Calculated properties

Formula, System, Theory, Remark, Initial-state O 1s binding energy relative to the average for oxygen in the defect-free film [eV], Initial-state O 1s core-level shift (CLS) from the same atom's binding energy in the pristine structure [eV]
InGaZnO₄ (amorphous), "O atom (bonded to 3 In and 1 Ga; 2.70 Å from the defect) at interstitial H (charge -1; as a hydroxyl; nearest metals Ga at 2.3 Å, Ga at 2.4 Å, Ga at 2.7 Å, Zn at 2.7 Å and Zn at 2.7 Å)", DFT (r2SCAN), "not checked against measurements; a learned potential made the glass; the structure isn't a minimum in HSE06; it may ionize in a larger cell; metals trap two of the electrons, and in HSE06 such forms are almost never as stable as charge +1; includes a lasting rearrangement of the glass; without the cell's charged background, about 0.2 eV higher per unit of positive charge; with the core hole its sign may differ", 0.53, 0.16